We ran MACE-MPA-0 (machine-learned potential) on cobalt-site rhodium (site 2 of 2) in orthorhombic Co4YLa [Pmmm] (1 in 16) and found that its substitution energy is -0.7 eV.